{"compound": "rutile germanium(IV) oxide", "system": "gallium–gallium defect pair (Ga_Ge–Ga_Ge), charge 0, spin 1, about Cs symmetry, nucleus: O with 2 Ge at 1.96 to 2.02 Å and 1 Ga at 2.08 Å, 3.0 Å from the atom with the most spin", "method": "PBEsol on HSE06 geometries", "remark": "not a gapped ground state in this method", "isotropic part of the ¹⁷O hyperfine tensor [MHz]": -8.74, "uniaxial hyperfine constant b of the oxygen-17 nucleus (A∥ = a + 2b) [MHz]": -32.4, "eQV_zz/h at the ¹⁷O nucleus [MHz]": -2.16, "Voronoi spin population of the atom [electrons]": 0.435}
{"compound": "monoclinic zirconium(IV) oxide", "space_group": "P2₁/c, #14", "system": "carbon–magnesium defect pair (C_O–Mg_Zr), charge -1, spin 1/2, on the O site with 3 Zr at a mean 2.09 Å, about C1 symmetry, nucleus: O with 4 Zr at 2.15 to 2.29 Å, 4.77 Å from the atom with the most spin", "method": "DD-PBE0 on HSE06 geometries", "remark": "this charge is never the stable one", "isotropic part of the ¹⁷O hyperfine tensor [MHz]": -4.25, "uniaxial hyperfine constant b of the oxygen-17 nucleus (A∥ = a + 2b) [MHz]": -1.13, "eQV_zz/h at the ¹⁷O nucleus [MHz]": -0.55, "Voronoi spin population of the atom [electrons]": 0.007}